Within SevenNet-l3i5 (machine-learned potential), a Si-for-As substitution (Si$_{As}$) in Li$_{4}$BaAs$_{2}$ (R$\bar{3}$m, no. 166) (1 in 14) is found to have a ΔE$_{sub}$ of 2.36 eV. the (100) PdAu$_{4}$Ag$_{3}$ surface (I4/mmm, no. 139) (4.0 Å film) was studied in HSE, where its density of electronic states g(E) within roughly 0.2 eV on either side of the Fermi level equals 0.202 states/eV per atom. The (10-10) surface of La4AsTe3 (R-3m) (3.8 Å film) was studied in SG4, where its density of electronic states g(E) within roughly 0.2 eV on either side of the Fermi level equals 1.127 states/eV per atom. Within N12, a neutral Mo interstitial in Ta2Nb2MoP5 (P-6m2) (30-atom cell, from the pure elements) (remark: doubtful: it includes the strain energy of another functional's geometry) is found to have a formation enthalpy of 5.37 eV. PtCdAg$_{3}$ (Cm, no. 8) was studied in WC (remark: doubtful: it includes the strain energy of another functional's geometry), where its energy relative to the composition-weighted average of PtAg$_{4}$ and PtCd$_{4}$ in their I4/m forms equals -51.86 meV per atom. In8Se5S3 (Cm) was studied in rev-vdW-DF2, where its V/N equals 28.9 Å³ per atom. A Be-for-S substitution (Be$_{S}$) (site 1 of 3) in Cu$_{2}$C$_{3}$S$_{3}$ (P$\bar{1}$, no. 2) (1 in 12) was studied in N12 (remark: doubtful: it includes the strain energy of another functional's geometry), where its ΔE$_{sub}$ equals 1.92 eV. Within r²SCAN, the (11$\bar{2}$0) ordered Ba$_{0.5}$Sr$_{0.5}$O surface (P$\bar{6}$m2, no. 187) (7.3 Å film) is found to have a nearest-neighbor distance averaged over all atoms of 2.444 Å, a film thickness measured between the outermost atomic centers of 5.880 Å and a smallest interatomic separation of 2.404 Å. the (11$\bar{2}$0) SrPdNiZn surface (R3m, no. 160) (4.3 Å film) was studied in HSE, where its calculated bandgap equals 0.00 eV. Within GGA-PBEsol, a neutral Ba-site vacancy (V$_{Ba}$) (next to 3 Se and 4 Te) in BaTeSe (Imm2, no. 44) (36-atom cell) (remark: doubtful: it relaxed to a cell whose proportions differ from the given one's by over 8%) is found to have a density of electronic states g(E) within roughly 0.4 eV on either side of the Fermi level of 0.222 states/eV per atom. Within r2SCAN+rVV10, the (10$\bar{1}$0) KPbBi surface (P6$_{3}$mc, no. 186) (16.1 Å film) (remark: doubtful: it includes the strain energy of another functional's geometry) is found to have a surface energy of 0.61 J/m². Cs$_{3}$AgAuI (C2/c, no. 15) was studied in WC (remark: doubtful), where its CBM effective mass equals 0.68 m_0. A thin film exposing the (100) face of Co$_{2}$N (about 8 Å thick, with Zn for the outermost Co) was studied in GGA-PBEsol, where its electron work function equals 4.38 eV. A neutral Ga-on-Se antisite (site 3 of 4) in a sheet of In7GaSe8 (32-atom cell) was studied in r2SCAN+D3(BJ) (remark: doubtful), where its net μ$_{spin}$ per cell equals 0.333 μB and its highest spin magnetic moment among all atomic sites equals 0.059 μB. The (001) surface of AgCu3In (P-1) (6.1 Å film) was studied in LDA (remark: doubtful), where its density of electronic states g(E) within roughly 0.2 eV on either side of the Fermi level equals 0.376 states/eV per atom. Within MACE-MPA-0 (machine-learned potential), neutral antisite Ge on the Pb sublattice (Ge$_{Pb}$) in Sr$_{2}$PbGe$_{2}$ (Cmmm, no. 65) (30-atom cell, from the pure elements) is found to have a formation enthalpy of 0.45 eV.